First-principles data

ScYO3 (R3c), -1.5% uniaxial strain along [0001]
functional: mBJ
hole mass (harmonic mean over directions): 2.071 m_e

rhombohedral ordered Ge1.5Sn1.5N4 (R-3m)
functional: GGA-PBEsol
hole mass (harmonic mean over directions): 0.692 m_e

monoclinic Cu2PbO2 (copper lead oxide) (C2/c)
functional: GGA-PBE
remark: doubtful
hole mass (harmonic mean over directions): 1.471 m_e

orthorhombic Pb3ZrTi2O9 (lead zirconium titanium oxide) (Cmmm), at 6 gigapascals
functional: r²SCAN
hole mass (harmonic mean over directions): 0.481 m_e

rhombohedral CdZnSi2O6 (R3), (0001) biaxial strain, ε = +4.5%
functional: GLLB-SC
remark: doubtful
hole mass (harmonic mean over directions): 2.538 m_e

CsCl-type rubidium chloride, biaxially strained by +1% in the (110) plane, cell otherwise fixed
functional: GLLB-SC
remark: doubtful
hole mass (harmonic mean over directions): 1.786 m_e

monoclinic SnSi5C6 (C2), at 5 gigapascals
functional: GGA-PBEsol
hole mass (harmonic mean over directions): 0.529 m_e

tetragonal Ba3In2O6 (barium indium oxide) (I4/mmm), biaxially strained by -2.4% in the (100) plane, cell otherwise fixed
functional: GGA-PBEsol
remark: doubtful
hole mass (harmonic mean over directions): 0.904 m_e